Calculations on the band of the C-C stretch of CH bonded to two C and Co (mixed with the bend of CH bonded to two C and Co; the higher in wavenumber of 2 such; 2 modes per cell) at the reacting site after the step CoCp(CO)2 → Co(C5H5)(CO)* + CO* on bare Rh(111) surface (1.0 nm² cell) with PBEsol (remark: such values missed their lab check in r2SCAN+rVV10; the product may have lower forms) yield a harmonic band position averaged over modes with intensities as weights of 1349 cm-1.
With r2SCAN, we obtain for a defect pair of a Zn-on-In substitution and a F-on-O substitution in c-indium oxide (in its lowest form at each charge) (remark: not checked against measurements) a (+/0) defect level above the top of the valence band of 0.21 eV, a pressure coefficient of the (+1/0) transition level relative to the valence band maximum of 4 meV/GPa and a pressure coefficient of the energy separation from the (+1/0) level up to the CBM of 30 meV/GPa.
With ωB97M-V//ωB97X-D3(BJ), we obtain for the protonolysis reaction IrF6(g) + PH3(g) → Ir(PH2)F5(g) + HF(g) (remark: this method missed its lab check on activation energies; strong spin-orbit coupling is left out) a ΔH≠ at T = 298 K, quartet spin surface, step 2 of 2, relative to separated reactants of 8.2 kJ mol⁻¹.
With r2SCAN, we obtain for an O atom (bonded to 1 In and 2 Ga; 3.21 Å from the defect) at an O vacancy (charge +2; the missing O was bonded to 2 Ga and 1 Zn; nearest metals Ga at 2.0 Å, Zn at 2.1 Å, Zn at 2.7 Å, Ga at 3.2 Å and Ga at 3.2 Å) in amorphous phase of In-Ga-Zn-O with 2:3:1 cation stoichiometry (remark: such values missed their lab check; a learned potential made the glass; includes a lasting rearrangement of the glass) a C_Q (e²qQ/h) of ¹⁷O of 5.79 MHz and an asymmetry η_Q of the quadrupole coupling tensor of 0.56.
With HSE06, we obtain for a defect pair of a Se substitutional and an Au substitutional in silicon-I (charge 0, spin 1/2, about Cs symmetry, nucleus: Si with 4 Si at 2.36 to 2.37 Å, 5.9 Å from the atom with the most spin, mean of 2 alike) (remark: sensitive to the k-mesh) a ∫(ρ↑ − ρ↓) dV over the atom's Voronoi cell of 0.036 electrons, an atomic s spin population ρ_s (PAW sphere) of 0.004 electrons, a p-orbital spin population in the atom's PAW sphere of 0.013 electrons and a d-projected spin magnetization within the atom's PAW sphere of 0.001 electrons.
With PBEsol on HSE06 geometries, we obtain for Al on B's site next to C on B's site in h-BN (P63/mmc) (at the measured lattice, charge 0, spin 1/2, about C1 symmetry, nucleus: Al with 4 N at 1.75 to 2.09 Å, part of the defect, 2.72 Å from the atom with the most spin) an aluminum-27 nuclear quadrupole coupling eQV_zz/h of 17.3 MHz and a ∫(ρ↑ − ρ↓) dV over the atom's Voronoi cell of 0.025 electrons.
With RPBE, we obtain for a C dangling bond (three Si back bonds) near the interface of SiO2 with the polar faces of 4H-SiC (0.8 Å into the 4H-SiC from interface 2, the C face, (000-1), of 4H-SiC against SiO2, total charge 0, reaction: C-H + H2O → C-OH + H2) (remark: one path at one site in one model; not checked against measurements) a forward reaction barrier of 6.19 eV, an energy of the transition state relative to the final state of 3.80 eV and a ΔE = E_final − E_initial of 2.39 eV.
With r²SCAN with half a core hole, we obtain for an O atom (neighbours Ga at 1.87 Å (which has 4 O), Zn at 2.01 Å (4 O), Zn at 2.06 Å (4 O), Zn at 2.12 Å (5 O)) in a-GaZnO (Ga:Zn = 1:2) (defect-free, quenched sample 4, 1 eV broadening, energy scale calibrated to ZnO's measured peak) (remark: such values missed their lab check; a learned potential made the glass) an O K-edge absorption onset at a cross section of 0.25 Mb of 532.16 eV, an O K-edge absorption centroid position in the 528–548 eV window of 538.93 eV, a 1st peak energy in O K-XANES (of 3 peaks) of 534.5 eV, a photon energy of O K-edge absorption peak 2 of 3 of 539.3 eV and an energy of the 3rd of 3 absorption maxima at the oxygen K edge of 541.9 eV.
With rev-vdW-DF2//r²SCAN+rVV10, we obtain for the reaction Al* + 3 HCl(g) + 2 NMe3(g) → Al vacancy holding 3 H + AlCl3(NMe3)2(g) at a top Al atom (originally bonded to 3 O) on bare α-Al2O3(0001) (1.37 nm² cell) (remark: not checked against measurements) an overall reaction energy, normalised to the number of atoms removed of -3.66 eV.
With HSE06-D3(BJ)//r²SCAN+rVV10, we obtain for the etch step (*O)SiF3 + HF(g) + MeOH(g) → *OH + CH3OH(g) + SiF4(g) (HF breaking the last Si-O back bond, with MeOH as the proton's relay; once the site has reacted with 2 HF) on amorphous SiO2 slab terminated with OH at an areal density of 4.1 nm⁻² (at the Si that starts bonded to F at 1.56, F at 1.57, F at 1.57 and O at 1.60 Å, whose 1.60 Å bond breaks, 1.45 nm² cell) (remark: r2SCAN+rVV10 missed its lab check on barriers; a better way to the gas may need less; a higher saddle may lie on the way; a lower path may exist; one patch of a glass that a learned potential made; one site of one small amorphous model; the saddle covers only a later part of the step; the surface is metastable, as it has a lower form) an overall activation barrier including desorption (largest uphill energy difference from any state to a later one) of 1.41 eV.
Calculations on a Cr substitutional in tantalum (Ta) (P4_2/mnm) (the lowest of the inequivalent sites) with RPBE on r²SCAN geometries (remark: not checked against measurements) yield a solution energy of Cr relative to bulk Cr of 0.09 eV.
With r2SCAN, we obtain for the Co-P complex formed by replacing two Cu atoms with one Co and one P in copper (Cu) (Fm-3m) (108-site supercell, 2.44 Å apart, on lattice sites 2.53 Å apart, sharing 4 host neighbours) (remark: a lower filling of the d orbitals may be missing) a μ(Co) of 1.68 Bohr magnetons and a μ(P) of 0.00 Bohr magnetons.